Simulation summary

zinc blende ZnTe, P dopant on a Zn site (P_{Zn}), charge +1, no free-carrier scattering by r2SCAN + T-matrix and Boltzmann transport (remark: this method missed its lab check on dopants that give free carriers; the defect's scattering is probably a little low) → lattice contribution to the thermal conductivity at room temperature with 1 × 10¹⁷ defects per cm³ 18.0 W/m-K, lattice thermal conductivity κL (300 K, 1e18 defects/cm³) 17.1 W/m-K, 300 K lattice thermal conductivity at a defect density of 1E19 cm-3 13.3 W/m-K, kph (300 K, defect conc. 1e20 cm⁻³) 7.41 W/m-K, phonon heat conductivity for 1 × 10²¹ defects per cubic centimeter at room temperature 2.73 W/m-K
rearranged form of bare C54-TiSi2(001), after adsorbing 5.1 Br per nm², removal of one surface atom as TiBr(g), 1.57 nm² cell by r2SCAN+rVV10 (remark: not checked against measurements; a rebuilt layer, which a real surface needn't reach; an upper bound) → energy required for removal at the least strongly held site found, any ligands being taken from the surface 5.98 eV
a-CaMgSi₂O₆, reaction Ca-O + H2 → Ca-H + H-O of one molecule with one Ca-O bond, at one 2.33 Å bond picked as typical, with the attacked Ca bonded to 8 O, and the leaving O to 1 Si, 1 Mg and 2 Ca at angles of 84°, 91° and 140° to the bond, in the product by r2SCAN+rVV10 (remark: a learned potential made the glass; other bonds change too) → Bader charge on the attacked Ca atom 1.63 e, partial charge (Bader) on the leaving O -1.50 e, Bader effective charge of the attacking H atom from the molecule -0.62 e, AIM charge on the hydrogen atom being transferred 0.54 e
amorphous indium zinc oxide with an atomic In:Zn ratio of 2:1, O atom (neighbours In at 2.01 Å (which has 5 O), In at 2.08 Å (5 O), In at 2.13 Å (6 O); 3.47 Å from the defect) at an O vacancy holding one H (charge +1; as H on metal; the missing O was bonded to 2 In and 1 Zn; nearest metals Zn at 1.8 Å, In at 2.1 Å, In at 2.6 Å, In at 3.7 Å and Zn at 3.8 Å) by HSE06 on r2SCAN geometries (remark: such values missed their lab check; a learned potential made the glass; includes a lasting rearrangement of the glass) → ¹⁷O NMR quadrupolar coupling parameter C_Q 5.10 MHz, electric field gradient asymmetry parameter 0.86
Ge4SeS3 (space group P-1), N on S's site, an ordered alloy, on the 2i site with 3 Ge neighbours at a mean 2.44 Å, in the growth that favours it most, with chemical potentials relative to the elements of -1.03 eV for N and -0.6 eV for S by r2SCAN+rVV10 with HSE06 band edges (remark: the defect may not keep this charge in a larger cell; not checked against measurements) → formation energy E_f of the defect with charge +1 for a Fermi level at the top of the valence band 2.62 eV
the aqueous cleavage of the W-N bond of WO2(OH)-NHWO2OH (a cluster model of the oxidised surface of a nitride of W) by H2O2 (keeping its O-O bond), 3 further explicit waters, etchant at 1 mol/L, a path on which the metal first binds the new group by ωB97M-V/SMD//B3LYP-D4 (remark: this method missed its lab check; the change with temperature is unreliable; the metal has fewer neighbors than in many solids, so may react far more easily than its film; the metal may hold too few waters; ωB97M-V's barriers on metals are below measured ones; forms with a further bridge, which can be much lower, were left out) → ΔG‡ at 80 °C (maximum rise in G from the reactants or any prior on- or off-path minimum) 31.9 kJ mol⁻¹, log10 of the Eyring rate constant per bond (s⁻¹) at 80 °C and 1 M etchant 8.2
Ge dangling bond with mixed back-bonding (two O, one Ge) near GeO₂-covered Ge(001), model 2, 1.1 Å into the amorphous GeO2 from interface 1, total charge 0, reaction: Ge-H → bare Ge + H on a nearby anion by HISS (remark: one path at one site in one model; an end point may not be fully relaxed; not checked against measurements) → energy barrier from the initial state to the transition state 1.36 eV
ordered AlSb₀.₇₅As₀.₂₅ (space group P4̄3m), Na interstitial defect (Naᵢ), an ordered alloy, in the growth that favours it most, with chemical potentials relative to the elements of -0.67 eV for Na by r2SCAN+rVV10 with HSE06 band edges (remark: a lower state may be missing; not checked against measurements) → formation energy E_f of the defect with charge +1 for a Fermi level at the top of the valence band -0.18 eV, defect formation energy with EF halfway between the VBM and CBM 0.53 eV
gas-phase silylation reaction CrO₂Cl₂ + SiHCl₃ → CrO₂(SiCl₃)Cl + HCl by ωB97X-D3(BJ) (remark: a species has a lower, rearranged form) → r_Cr–Si (new bond in product 1) 2.37 Å, Mayer bond order of the first product's new chromium–silicon bond 0.80, q_Hirshfeld(Cr) in product 1 0.58 e
Bi_4 cluster on the clean InP(110) surface, lowest form found, unreacted with the surface by rev-vdW-DF2 (remark: the same calculation in r2SCAN+rVV10 missed its lab check) → energy gain per atom on clustering of isolated adatoms (positive if clustering is favourable) 0.72 eV, binding energy of one atom to the rest of the adsorbed cluster, relative to an isolated adatom (positive if bound) 1.58 eV, Eb/n relative to isolated gas-phase atoms (positive = bound) 2.83 eV, splitting energy into 2-atom + 2-atom adsorbed clusters 1.89 eV
clean MgO(100), N atom (bonded to C and W) of intact adsorbed W(NtBu)2(NMe2)2, coverage 0.57 per nm² by r2SCAN ΔSCF on r2SCAN+rVV10 geometries (remark: not checked against measurements; less sure, as electrons probably drifted into a level that the hole pulls down) → core-level N 1s binding-energy shift (relative to N bonded to C and W in gaseous W(NtBu)2(NMe2)2) -0.48 eV, final-state (screening) part of the N 1s shift (relative to N bonded to C and W in gaseous W(NtBu)2(NMe2)2) -0.79 eV
reaction Rh(acac)(cod)* + O* → Rh(acac)* + cyclo[CH(O)CH2CH2CHCHCH2CH2CH]* on Rh(211), acac: acetylacetonate, cod: 1,5-cyclooctadiene by harmonic transition-state theory on RPBE//rev-vdW-DF2 (remark: the barrier may be far too high, as the path may not begin at the reactant's lowest pose; only an estimate, as no saddle converged) → log10(kf/s⁻¹) at 200 °C, per site at unit coverages -8.8, log10(kf/s⁻¹) at 300 °C, per site at unit coverages -4.9, log10(kf/s⁻¹) at 400 °C, per site at unit coverages -2.2, common logarithm of the rate constant of the back reaction in s⁻¹ per site, at 300 °C and unit coverages -4.5
C on Si's site with added H near the interface of SiO2 on the polar faces of 4H-SiC, 3.8 Å into the 4H-SiC from interface 2, the C face, (000-1), of 4H-SiC against SiO2 by DFT (r2SCAN) (remark: one site in one model; its depth differs with its charge; the passivant doesn't stay bonded at the defect; not checked against measurements) → energy gain on capture of a free H atom (positive if bound) without change of the charge state +1 3.54 eV
monoclinic HfO₂(001)/amorphous SiO₂ stack, O atom (bonded to 1 H at 0.97 Å and 2 Hf at 2.00 to 2.30 Å; bonded to the added H; 0.2 Å into the monoclinic HfO2 from the interface) at interstitial H (charge +1; 0.5 Å into the amorphous SiO2 from the interface) in a stack by r2SCAN ΔSCF on HSE06 geometries (remark: atoms' shifts narrowly missed their lab check; one small model of the interface) → O 1s binding energy shift with respect to the average peak position within the monoclinic HfO₂ without the defect 2.16 eV
CoSi2 (space group Fm-3m), He trapped at a vacancy of Si, He next to 7 Si and 6 Co by PBEsol on rescaled r2SCAN geometries (remark: not checked against measurements; a site further from the vacancy may bind it more) → Eb of interstitial He to the vacancy (no ZPE, Eb > 0 for attraction) -0.02 eV, trapping energy of interstitial helium at the vacancy (positive if trapping is favourable, including r2SCAN zero-point energy) -0.02 eV
indium at the coincidence-lattice interface of rhodium (111) with the titanium-terminated (111) face of TiN, one solute atom per 1.00 nm², matched at 16:13 surface cells, rotated by 13.9°, TiN strained by -0.4% and -0.4% by RPBE (remark: the same calculation in r2SCAN missed its lab check; an idealized interface, with no sites tried inside the TiN; the conductor would break within itself first) → Rice-Wang change in work of separation per solute atom, solute on the Rh fracture surface (negative if embrittling) -1.08 eV
α-cristobalite SiO2(101) with 4.9 single silanols per nm², N atom (in CuH3N2; bonded to H, N and Cu) of the adsorbed product of the step O-Cu(hfac)* + N2H4 → O-Cu(NHNH2)* + Hhfac (earlier: Cu(hfac)2 binds at O-H and loses hfac as Hhfac), coverage 0.61 per nm² by r2SCAN+rVV10 (remark: the product may have lower forms) → d(N–H) 1.02 Å, bond length d(N-N) 1.34 Å, d(N–Cu) 1.80 Å, z coordinate relative to the highest non-hydrogen atom of the slab without adsorbate 1.4 Å
Au_6 on F-terminated TiN(111), F filling every site of the next N layer, lowest flat-lying form by r2SCAN+rVV10 (remark: an idealized termination) → min. d(Au–Au), intracluster 2.60 Å, d_min to surface F 3.13 Å, Bader net charge on the supported cluster (positive = electron-deficient) 0.10 e, cluster-projected net spin moment, Hirshfeld scheme 0.0 Bohr magnetons, adhesion energy relative to the free cluster frozen in its supported geometry (positive = bound) 1.04 eV
cassiterite (tin dioxide), N dopant on an O site (N_{O}), net spin 2 μB at charge +3 and 1 μB at charge +2 by HISS (remark: it has rearranged away from the named sites; one charge is never the lowest (negative U); such values missed their lab check) → classical (Franck-Condon) emission energy for radiative electron capture at charge +3 0.92 eV, vertical photoionization energy for hole emission from charge state +3 3.13 eV
(0001) face of ruthenium with 25% of its hcp hollows filled by oxygen in a 2×2 superstructure, N atom (in C8H20N2Si; bonded to H, C and Si, and to Ru of the surface) of reacted SiH2(NHtBu)2 (split into C8H20N2Si (on O and Ru) and 2 × H (on Ru)), coverage 0.57 per nm² by RPBE ΔSCF on r2SCAN+rVV10 geometries (remark: its lab check passed, but had no case like this; other products may be lower) → N 1s BE (vs. EF, one-point calibration to experiment) 398.34 eV
GaN(101̄0) surface terminated by one NH₂ per top-layer Ga and one H per top-layer N, reaction N-GaMe2* + NH2 → N-GaMe(NH2)* + Me (ligand's substitution by a radical; following N-H* + GaMe3 → N-GaMe2* + CH4; the grafted Ga is bonded to one N and one NH2 of the surface), 0.99 nm² cell by HSE06-D3(BJ)//r2SCAN+rVV10 (remark: not checked against measurements) → activation energy with respect to the adsorbed reactant 0.96 eV, apparent barrier referenced to separated reactants 0.76 eV, reverse barrier from the adsorbed products 1.82 eV, overall energy barrier including desorption (largest rise from any state to a later one) 0.96 eV
diamond (111) face with all other surface sites capped by H atoms, reaction B(CH3)3(g) → B(CH3)2* + CH3* (dissociative adsorption) at two neighbouring top atoms (bare C and bare C), 0.88 nm² cell by HSE06-D3(BJ)//r2SCAN+rVV10 (remark: not checked against measurements; a structure isn't fully relaxed; its electronic state is in doubt) → reactant adsorption energy (negative if bound) -0.44 eV, energy of reaction, from isolated reactants to product -2.51 eV
clean AlN(101̄0) surface, ordered monolayer of the phosphonic acid C11H23O3P (R-PO(OH)2 → RPO3H* + H*, R = undec-10-enyl, H* on a surface anion), 3.24 molecules per nm², 1 per cell by BEEF-vdW on rev-vdW-DF2 geometries (remark: this kind of calculation missed its lab check; such changes were mostly too negative; protons moved, so the layer isn't quite the equation's product) → work function shift ΔΦ on coating (vacuum-level step, excluding band bending) 1.10 eV
wurtzite CdS (P63mc) with Ga on 1.39% of the Cd sites (2.8×10²⁰ cm⁻³), periodic array of neutral dopants, at the undoped r2SCAN+rVV10 lattice, no spin-orbit coupling by LAK on r2SCAN geometries (remark: the same calculation in HSE06 missed its lab check) → EF relative to the VB edge 2.595 eV, upward shift of the absorption onset energy 0.678 eV, optical effective mass of electrons m*_opt 0.319 m₀, bare free-carrier plasmon energy 1.09 eV
bare β-Ga2O3(010), ordered monolayer of the carboxylic acid C9H18O2 (R-COOH → RCOO* + H*, R = octyl, H* on a surface anion), 2.91 molecules per nm², 2 per cell by BEEF-vdW on rev-vdW-DF2 geometries (remark: this kind of calculation missed its lab check; such changes were mostly too negative) → work function shift ΔΦ on coating (vacuum-level step, excluding band bending) -1.48 eV
F/Si(100)-(2×1) (two F per dimer, one on each atom), one impact of a neutral 15 eV Ar atom, incident along the normal, aimed at a point 0.1 Å from the middle of the widest gap between the top atoms, on a line that passes 1.89 Å from Si 1.2 Å below the top and 0.15 Å from Si 2.5 Å below the top, slab at 0 K, depths below the host's highest atom, negative above it by r2SCAN molecular dynamics (remark: one trajectory, not a mean) → slab KE at t = 1.3 fs 0.00 eV, slab KE at t = 8.9 fs 0.00 eV, slab KE at t = 16.6 fs 0.00 eV, slab KE at t = 24.2 fs 0.01 eV, slab KE at t = 31.9 fs 0.03 eV, slab KE at t = 39.9 fs 0.09 eV
protonolysis reaction Sc(NH₂)Cl₂(g) + NH₃(g) → Sc(NH₂)₂Cl(g) + HCl(g) by ωB97X-D3(BJ) → ΔSr(T = 298 K, P = 1 bar) -0.4 J/(mol K), zero-point energy difference (products minus reactants) -11.8 kJ mol⁻¹
Pca2₁ Hf₀.₅Zr₀.₅O₂ with 6.25% Eu on cation sites, compensated by vacancies on 1.56% of O sites, stress-free, one quasi-random Hf15Zr15Eu2O63 cell, uniform polarization reversal with the polar and spacer layers swapping roles by DFT (r2SCAN) (remark: not checked against measurements) → polarisation switching barrier 48.2 meV per formula unit, reaction energy of polarization switching, E_final − E_initial, without dopant rearrangement 18.5 meV per formula unit, Ps along c (ΔP/2) 46.0 μC/cm²
rutile TiO2 (space group P42/mnm), Tc on Ti's site, charge 0, spin 3/2, about D2h symmetry, nucleus: Ti with 6 O at 1.93 to 2.00 Å, 3.57 Å from the atom with the most spin, mean of 4 alike by DD-PBE0 on HSE06 geometries → site spin magnetisation (Voronoi-cell integration) 0.017 electrons
rearranged form of fluorinated α-Al2O3(1-102), with terminal F and bridging F, after replacing 0.8 O per nm² by 2 F each, removal of one surface atom as AlF3(g), 1.22 nm² cell by HSE06//r2SCAN+rVV10 (remark: not checked against measurements; a rebuilt layer, which a real surface needn't reach; an upper bound) → energy required for removal at the least strongly held site found, any ligands being taken from the surface 2.72 eV
wurtzite Zn0.67Mg0.33O with Ga on 4.17% of the cation sites and compensating vacancies on 2.08% of the cation sites, stress-free, one quasi-random Zn29Mg16Ga2O48 cell by hybrid DFT (HSE06) (remark: this method missed its lab check) → calculated bandgap (counting any defect levels) 2.72 eV
4H-SiC (space group P63mc), Cl on C's site next to Si on C's site, 4H polytype, charge +2, spin 1/2, on the hexagonal site of C and the quasi-cubic site of C, about Cs symmetry, nucleus: Si with 4 Si at 2.13 to 2.17 Å, part of the defect, 3.41 Å from the atom with the most spin by hybrid DFT (HSE06) → site spin magnetisation (Voronoi-cell integration) 0.000 electrons